[DFT (PBEsol)] CsRb2Ir3S6 (Cm), -1% biaxial strain in the (001) plane (remark: without LO-TO splitting): highest zone-center phonon frequency = 380 cm⁻¹
[r2SCAN meta-GGA] Cu₂CdGeSe₃Te (Cm, monoclinic) (remark: without LO-TO splitting): highest zone-center phonon frequency = 254 cm⁻¹
[r2SCAN meta-GGA] NbMo₂Si₆ (C222, orthorhombic), +2% (001) biaxial strain (remark: without LO-TO splitting): highest zone-center phonon frequency = 421 cm⁻¹
[DFT-LDA] rhombohedral Bi (R-3m), -1.6% biaxial strain in the (11-20) plane (remark: without LO-TO splitting): highest zone-center phonon frequency = 96 cm⁻¹ [lab value: unstrained Bi (rhombohedral, R-3m): highest zone-centre phonon = 90 cm⁻¹ (single crystal, 300 K, Raman scattering)]
[HSE06 hybrid DFT] Ba5Ta4O15 (P-3m1), +1.6% uniaxial strain along [1-100], other dimensions held (remark: without LO-TO splitting): highest zone-center phonon frequency = 869 cm⁻¹
[MACE-MPA-0 (machine-learned potential)] Pt₂Cu₂AsPS₄ (Cm, monoclinic), under 12 GPa pressure (remark: without LO-TO splitting): highest zone-center phonon frequency = 445 cm⁻¹
[r2SCAN meta-GGA] Mg₂Si₂P₃Sb (C2, monoclinic) (remark: without LO-TO splitting): highest zone-center phonon frequency = 468 cm⁻¹
[SG4] RbTaF₆ (Fm3̄m, cubic), uniaxial [001] strain of +2%, laterally clamped (remark: without LO-TO splitting): highest zone-center phonon frequency = 678 cm⁻¹
[DFT (PBEsol)] PdAuZn (I4mm, tetragonal), +2.25% (001) biaxial strain (remark: without LO-TO splitting): highest zone-center phonon frequency = 197 cm⁻¹
[rVV10] SiH₃I (Pmn2₁, orthorhombic), under 3 GPa pressure (remark: without LO-TO splitting): highest zone-center phonon frequency = 2225 cm⁻¹
[r2SCAN meta-GGA] KIO3 (Pmn21) (remark: without LO-TO splitting): highest zone-center phonon frequency = 800 cm⁻¹
[SevenNet-l3i5 (machine-learned potential)] HgZnPb2Bi4 (I-4) (remark: doubtful: it relaxed to a cell whose proportions differ from the given one's by over 8%; without LO-TO splitting): highest zone-center phonon frequency = 129 cm⁻¹
[r²SCAN+rVV10] Sc₄Te₃ (R3̄m, rhombohedral) (remark: without LO-TO splitting): highest zone-center phonon frequency = 229 cm⁻¹
[r²SCAN+D3(BJ)] P2S3 (Pnma) (remark: without LO-TO splitting): highest zone-center phonon frequency = 530 cm⁻¹
[r²SCAN+D3(BJ)] Rb₅AuI₄ (I4/mmm, tetragonal) (remark: without LO-TO splitting): highest zone-center phonon frequency = 96 cm⁻¹
[r²SCAN+rVV10] CaPbCl2I2 (P-1) (remark: without LO-TO splitting): highest zone-center phonon frequency = 234 cm⁻¹
[PET-OMat-S (machine-learned potential)] Ti₃PtZn₂ (P3̄m1, trigonal) (remark: without LO-TO splitting): highest zone-center phonon frequency = 262 cm⁻¹
[r2SCAN meta-GGA] CuPd₂In (Fm3̄m, cubic) (remark: without LO-TO splitting): highest zone-center phonon frequency = 186 cm⁻¹
[r2SCAN meta-GGA] ZrTiCo₂Cu₂In₂ (P4̄m2, tetragonal) (remark: without LO-TO splitting): highest zone-center phonon frequency = 237 cm⁻¹
[r2SCAN meta-GGA] In₂AlGaN₃P (Cm, monoclinic) (remark: without LO-TO splitting): highest zone-center phonon frequency = 602 cm⁻¹
[EAM (force field)] MoPt₃ (Pmmm, orthorhombic) (remark: without LO-TO splitting): highest zone-center phonon frequency = 180 cm⁻¹
[DFT (PBEsol)] MgInBr2Cl (P4/mmm) (remark: without LO-TO splitting): highest zone-center phonon frequency = 340 cm⁻¹
[PET-MAD-S 1.6 (machine-learned potential)] antiperovskite Sc₃InN (Pm3̄m, cubic), uniaxial [111] strain of -3% (remark: without LO-TO splitting): highest zone-center phonon frequency = 467 cm⁻¹
[DFT (PBEsol)] CaPdP₂O₆ (R3, rhombohedral) (remark: without LO-TO splitting): highest zone-center phonon frequency = 1207 cm⁻¹
[r2SCAN meta-GGA] CrGe (P2₁3, cubic), +0.5% (001) biaxial strain (remark: without LO-TO splitting): highest zone-center phonon frequency = 303 cm⁻¹
[r2SCAN meta-GGA] YScIn₂N₄ (P4/mmm, tetragonal), biaxially strained by +3.6% in the (001) plane, cell otherwise fixed (remark: without LO-TO splitting): highest zone-center phonon frequency = 499 cm⁻¹
[r2SCAN meta-GGA] Nb₈Ni₃Ru (C2/m, monoclinic), -2% (001) biaxial strain (remark: without LO-TO splitting): highest zone-center phonon frequency = 266 cm⁻¹
[PET-MAD-S 1.6 (machine-learned potential)] Cd3Zn3S4Se2 (P3m1) (remark: without LO-TO splitting): highest zone-center phonon frequency = 337 cm⁻¹
[r2SCAN meta-GGA] Y₂Si (R3̄m, rhombohedral) (remark: without LO-TO splitting): highest zone-center phonon frequency = 268 cm⁻¹
[DFT (PBEsol)] Ga5P3Sb2 (I-4m2) (remark: without LO-TO splitting): highest zone-center phonon frequency = 346 cm⁻¹
[HSE06 hybrid DFT] Mo₃Ag (Immm, orthorhombic) (remark: without LO-TO splitting): highest zone-center phonon frequency = 258 cm⁻¹
[DFT (PBEsol)] TiTa₇ (P4/mmm, tetragonal), lattice fixed to that of TiMo₇ (remark: without LO-TO splitting): highest zone-center phonon frequency = 262 cm⁻¹